compound  case  method  remark  result
H-transfer step from adsorbed SiH3F to the Ir(211) surface, SiH3F* → SiH2F* + H*  -  rev-vdW-DF2  not checked against measurements; a pose with a barely broken bond is lower  surface reaction energy ΔE, each adsorbate in its own cell -1.86 eV
O–P bond scission of PO* to O* + P* over the Ni/Si termination of NiSi(111)  -  optB88-vdW//rev-vdW-DF2  not checked against measurements  surface reaction energy ΔE, each adsorbate in its own cell -0.74 eV
hydrogenated amorphous silicon carbonitride (a-SiCN:H, 39 at.% H, Si36N22C28H54 cell)  reaction Si-H + HF → Si-F + H2 of one molecule with one Si-H bond, lowest value found among bonds of this type  r2SCAN on r2SCAN+rVV10 geometries  the same calculation in r2SCAN+rVV10 missed its lab check on reaction energies; the glass is a bond-switching model  reaction energy E_rxn (w.r.t. the isolated molecule and bare glass, by-product outgassed, negative if downhill) -1.60 eV
elementary step acacH* → acac* + H* on the (110) surface of molybdenum  Hacac: acetylacetone (enol), acac: acetylacetonate  optB88-vdW//rev-vdW-DF2  not checked against measurements  surface reaction energy ΔE, each adsorbate in its own cell -1.36 eV
bare (100) surface of MgO  etch step COF2(g) → COF (on 1 Mg and 1 O) + F (on 2 Mg) (COF2 breaking its C-F bond), simulation box with 1.41 nm² in-plane area  RPBE//r2SCAN+rVV10  not checked against measurements; the product is barely a minimum  reaction energy from separated reactants to product -0.21 eV
cleavage of hydrogen from surface-bound CH3C(CH)N, with CH3C(C)N and H both staying adsorbed, on Al3Ta(110) terminated by aluminum  -  RPBE//rev-vdW-DF2  not checked against measurements  surface reaction energy ΔE, each adsorbate in its own cell 0.61 eV
the reaction Al(dmap)I* → AlI* + dmap* on Al/Ni-terminated NiAl(110)  dmap: 1-dimethylamino-2-propoxide  rev-vdW-DF2  this method puts whole depositions too far uphill  surface reaction energy ΔE, each adsorbate in its own cell 1.01 eV
reaction HCl* → Cl* + H* on Si-terminated tetragonal MoSi2(112) precovered with 3.2 CH per nm²  slab area 1.24 × 10⁻¹⁴ cm² per cell  optB88-vdW//rev-vdW-DF2  not checked against measurements  surface reaction energy ΔE, each adsorbate in its own cell -2.17 eV